Computed values

Task: estimate the DFT-r2SCAN result for a Zn_{Cu} center (10-fold site) in Ir2Cu3Al5 (C2/m, no. 12) (site fraction 1/12).
Answer: density of states within about 0.4 eV of the Fermi level 0.299 states/eV per atom

Task: estimate the DFT-r2SCAN result for a Bi_{Ge} center (site 2 of 9) in ordered Sn0.125Ge0.5625Si0.3125 (Cm, no. 8) (site fraction 1/27).
Answer: density of states within about 0.4 eV of the Fermi level 0.163 states/eV per atom

Task: estimate the DFT-r2SCAN result for Cd substituting for Zn (6-fold site) in SrZn2 (P63/mmc) (1 in 24).
Answer: density of states within about 0.4 eV of the Fermi level 0.488 states/eV per atom

Task: estimate the DFT-PBEsol result for Te substituting for S in Ag2CuSbS4 (I-42m) (1 in 16).
Answer: density of states within about 0.4 eV of the Fermi level 0.305 states/eV per atom

Task: estimate the DFT (LDA) result for ordered Hf0.5Zr2Ti0.5Si2 (P4/m, no. 83).
Answer: density of states within about 0.4 eV of the Fermi level 0.793 states/eV per atom

Task: estimate the GFN1-xTB (tight binding) result for TiPt2S2Se4 (P-3m1) (remark: doubtful: it relaxed to a cell whose proportions differ from the given one's by over 8%).
Answer: density of states within about 0.4 eV of the Fermi level 1.008 states/eV per atom

Q: What does vdW-DF2 give for W6P5N (P-62m)?
A: The density of states within about 0.4 eV of the Fermi level is 0.459 states/eV per atom.

Task: estimate the DFT-r2SCAN result for a neutral V_{Au} center in La2AuCu2 (P4/mbm, no. 127) (simulation box of 30 atoms).
Answer: density of states within about 0.4 eV of the Fermi level 0.751 states/eV per atom

Q: What does DFT-r2SCAN give for a Pt_{Pd} center (next to 5 Mn and 9 Pd) in Mn2Pd3 (I4/mmm, no. 139) (16.7% Pt doping) (remark: not the ground state; doubtful: the cells may differ in a second way, such as a distortion that only some of them made, so their differences needn't come from the stated change)?
A: The density of states within about 0.4 eV of the Fermi level is 0.361 states/eV per atom and the spin polarisation near the Fermi level is -24.52 %.

Task: estimate the DFT-PBEsol result for a neutral V_{Ga} center (next to 5 Ga) in BaPdGa6 (P4/mmm, no. 123) (simulation box of 32 atoms).
Answer: density of states within about 0.4 eV of the Fermi level 0.376 states/eV per atom

Task: estimate the r2SCAN+SOC result for a neutral Rh vacancy (next to 2 Ga, 8 Rh and 2 V) in VRh6Ga (P4/mmm) (32-atom cell).
Answer: density of states within about 0.4 eV of the Fermi level 0.883 states/eV per atom

Task: estimate the DFT-HSE06 result for a neutral C vacancy in Hf2Nb2CN3 (P4/mmm) (32-atom cell).
Answer: density of states within about 0.4 eV of the Fermi level 0.325 states/eV per atom

Task: estimate the DFT-r2SCAN result for an Ag_{Ca} center in Ca2Ir3O8 (R-3m, no. 166) (site fraction 1/4).
Answer: density of states within about 0.4 eV of the Fermi level 0.603 states/eV per atom

Task: estimate the DFT-HSE06 result for a Sb_{Ge} center in FeB-type zirconium monogermanide (site fraction 1/16).
Answer: density of states within about 0.4 eV of the Fermi level 0.252 states/eV per atom

Task: estimate the vdW-DF-cx result for a neutral V_{Sr} center in Ba2SrAg (R3m, no. 160) (simulation box of 28 atoms).
Answer: density of states within about 0.4 eV of the Fermi level 0.933 states/eV per atom

Q: What does LAK give for a Mo_{Ta} center in TaCr2 (Fd-3m, no. 227) (site fraction 1/8)?
A: The density of states within about 0.4 eV of the Fermi level is 0.955 states/eV per atom.

Task: estimate the DFT-HSE06 result for a neutral V_{Zn} center (site 1 of 3) in Ba2Pt3PdZn4 (P-4m2, no. 115) (simulation box of 30 atoms).
Answer: density of states within about 0.4 eV of the Fermi level 0.235 states/eV per atom

Task: estimate the DFT-HSE06 result for a neutral Pt_{i} center in Ca2Pt3PdSi4 (C222, no. 21) (simulation box of 30 atoms).
Answer: density of states within about 0.4 eV of the Fermi level 0.327 states/eV per atom

Q: What does DFT-HSE06 give for a Ca_{Fe} center (site 1 of 2) in Fe3O4 (ferrosoferric oxide) (Amm2, no. 38) (site fraction 1/18) (remark: doubtful: the cells may differ in a second way, such as a distortion that only some of them made, so their differences needn't come from the stated change)?
A: The density of states within about 0.4 eV of the Fermi level is 0.022 states/eV per atom.

Q: What does PBEsol+U give for a neutral Hf_{Ti} center in HfWTi2O8 (Cmmm, no. 65) (simulation box of 24 atoms)?
A: The density of states within about 0.4 eV of the Fermi level is 0.468 states/eV per atom.

Q: What does BEEF-vdW give for TaCuGe (Pnma, no. 62)?
A: The density of states within about 0.4 eV of the Fermi level is 0.248 states/eV per atom.

Task: estimate the DFT-PBEsol result for Sn substituting for Fe in Rh2O3(II)-type Fe2O3 (Pbcn) (1 in 16) (remark: doubtful: the cell isn't fully relaxed).
Answer: density of states within about 0.4 eV of the Fermi level 0.784 states/eV per atom, spin polarisation near the Fermi level -69.06 %, net spin moment of the cell 21.97 μB and largest spin moment on one atom 3.546 μB

Q: What does MS-PBEl give for a neutral Zr_{i} center in Zr2CoAl8 (P4/mmm, no. 123) (simulation box of 33 atoms)?
A: The density of states within about 0.4 eV of the Fermi level is 0.399 states/eV per atom.

Task: estimate the vdW-DF3-opt1 result for an Au_{Pd} center (site 2 of 2) in TiPd3 (I4/mmm, no. 139) (site fraction 1/24).
Answer: density of states within about 0.4 eV of the Fermi level 0.606 states/eV per atom

Task: estimate the DFT-HSE06 result for Ca2Ni (P-1, no. 2).
Answer: density of states within about 0.4 eV of the Fermi level 0.558 states/eV per atom

Q: What does DFT-r2SCAN give for a Hf_{La} center in La2Ir2Cu (C2/m, no. 12) (site fraction 1/12)?
A: The density of states within about 0.4 eV of the Fermi level is 0.581 states/eV per atom.

Q: What does rMS-RPBEl give for Cu substituting for Ru in Mo3Ru (Pm-3n) (1 in 8)?
A: The density of states within about 0.4 eV of the Fermi level is 1.012 states/eV per atom.

Task: estimate the DFT-HSE06 result for a neutral O_{i} center in Ti6TaAlC4 (P-6m2, no. 187) (simulation box of 48 atoms).
Answer: density of states within about 0.4 eV of the Fermi level 0.319 states/eV per atom

Task: estimate the DFT (LDA) result for Mn substituting for Co in UCo2Ge2 (I4/mmm) (1 in 10) (remark: doubtful).
Answer: density of states within about 0.4 eV of the Fermi level 1.822 states/eV per atom, spin polarisation near the Fermi level 50.39 %, net spin moment of the cell 10.97 μB and largest spin moment on one atom 1.507 μB

Task: estimate the DFT-r2SCAN result for AuB (Fmmm).
Answer: density of states within about 0.4 eV of the Fermi level 0.247 states/eV per atom

Q: What does DFT-PBEsol give for a La_{Pr} center in PrNi2Ge2 (I4/mmm, no. 139) (site fraction 1/5) (remark: doubtful)?
A: The density of states within about 0.4 eV of the Fermi level is 1.618 states/eV per atom.

Task: estimate the DFT-PBEsol result for a neutral V_{Pd} center (site 3 of 5) in Sc3Pd12Sn (P4/mmm, no. 123) (simulation box of 32 atoms).
Answer: density of states within about 0.4 eV of the Fermi level 0.601 states/eV per atom